{"compound": "CuO", "space_group": "P6₃/mmc", "system": "at 0.5 GPa", "method": "PBE+D3(BJ)", "change in volume [%]": -1.337}